Simulation summary

Task: estimate the SCAN+rVV10 result for the (100) surface of AgGaO2 in Pna21 (5.5 Å film).
Answer: conduction band minimum below the vacuum level 5.05 eV

Task: estimate the r2SCAN+SOC result for Ag substituting for Ir in V6IrAl in Pm-3 (1 in 4).
Answer: DOS near EF (about ±0.4 eV) 0.987 states/eV per atom